{"formula": "the gas-phase dissociative ionization e⁻ + GaH(OH)2 → Ga(OH)2⁺ + H + 2 e⁻", "xc": "PBE0-D3(BJ)//ωB97X-D3(BJ)", "remark": "not checked against measurements", "thermochemical threshold energy at 0 K [eV]": 11.03}
{"formula": "amorphous Si3N4 with 4.3 NH2 and 4.3 NH per nm²", "case": "reaction [C2H2N3]* + HfCp(NMe2)3 → NMe2* + [C2H2N3]Hf(C5H5)(NMe2)2 (HfCp(NMe2)3 = (cyclopentadienyl)tris(dimethylamido)hafnium) at a full inhibitor layer of 1,2,4-triazole (bound by triazole + NH2* → C2H2N3* + NH3; 3.4 per nm²), less one molecule per cell,, 1.16 nm² cell, gas at 10 Pa", "xc": "transition-state theory on HSE06-D3(BJ)//r2SCAN+rVV10", "remark": "not checked against measurements; a lower path may exist; its edge-sharing tetrahedra may be unusually reactive; one patch of a glass that a learned potential made; the slab has a lower form; with estimated vibrations", "log10 of the rate constant of the reaction from the adsorbed state in s⁻¹ (250 °C)": -14.3}